Calculated properties

We ran DFT-r2SCAN on AgGe₁₃Si₁₇P [Pm] and found that its avg. Bader charge (Ag) is -0.17 e, its avg. Bader charge (Ge) is -0.18 e, its avg. Bader charge (Si) is 0.20 e and its avg. Bader charge (P) is -0.92 e. When CuP₁₀ [P1̄] is calculated with r²SCAN+rVV10, the avg. Bader charge (Cu) is 0.29 e and the avg. Bader charge (P) is -0.03 e. When Cs₂KBi [P6₃/mmc] is calculated with DFT-HSE06, the calculated band gap Eg is 0.49 eV. When CaSc₂O₄ [Fd3̄m] is calculated with DFT-r2SCAN, the EFG asymmetry parameter η at the O site is 0.00, the magnitude of e²qQ/h at the O site is 1.12 MHz and the highest nuclear quadrupole resonance frequency of oxygen is 0.336 MHz. When Fr₂Ni₃S₄ [Fmmm] is calculated with r²SCAN+rVV10, the n(Ni 3d) per atom summed over filled states is 8.7, the centre of gravity of the occupied Ni 3d states with respect to the top of the valence band is -1.44 eV, the n(S 3p) per atom summed over filled states is 4.8 and the centre of gravity of the occupied S 3p states with respect to the top of the valence band is -3.59 eV. We ran DFT-r2SCAN on Mn₃Fe₂RhAs₃ [Amm2] and found that its n(As 4s) per atom summed over filled states is 1.6, its barycentre of the filled part of the As 4s band referenced to the Fermi energy is -12.76 eV, its n(As 4p) per atom summed over filled states is 3.9 and its barycentre of the filled part of the As 4p band referenced to the Fermi energy is -5.15 eV. We ran r²SCAN+U on TiTaV₂O₆ [P1] and found that its compression modulus is 184 GPa. We ran r²SCAN+rVV10 shifted to the HSE06 gap on C₁₆H₁₈RuS₂ [P1̄] and found that its threshold energy for direct absorption of 1 per micrometer is 3.06 eV, its calculated absorption edge offset above Eg is 0.16 eV, its threshold energy for direct absorption of 10 per micrometer is 3.71 eV, its direct absorption coefficient at 589 nm is 0.00 per μm and its theoretical maximum power conversion efficiency of a 0.5 μm thick solar cell from direct absorption is 3.9 %. When AuAs₄ [P2₁/c] is calculated with DFT-r2SCAN, the absorption cross section per particle volume (C_abs/V) for a small sphere immersed in water, 400 to 700 nm is 11 μm²/μm³ and the absorption cross section per particle volume (C_abs/V) for a small sphere immersed in water, 700 to 1350 nm is 5.2 μm²/μm³. We ran r²SCAN+rVV10 on the 237Np Mössbauer spectrum of Pb₂Np₃S₈ [C2/m] and found that its average Mössbauer isomer shift (IS) referenced to NpAl₂ is -4 mm/s. We ran DFT-r2SCAN on MgZr₂Zn₃ [P4/mmm] and found that its Fermi-level density of states is 0.58 per eV per atom. When Cs2CrH4F10 [P21/c] is calculated with r²SCAN+U, the distance to the convex hull is 0.0 meV/atom and the ρ_calc is 3.42 g/cc.